Computed values

At the r²SCAN level, a neutral Ga vacancy in TiNb2Ga4 (I4/mmm) (28-atom cell, from the pure elements) shows an energy of formation of 2.60 eV.
According to LDA, the (100) face of GaGe2Na5 (P21/m, no. 11) (11.1 Å film) has a work function Φ of 2.76 eV.